Crystal, Space group, Case, Method, Remark, Substitution energy [eV]
AuAg12Sn3, Amm2, "Zn(Sn) center (site 1 of 2), 1 out of 6", r2SCAN+SOC, doubtful: it includes the strain energy of another functional's geometry, -0.05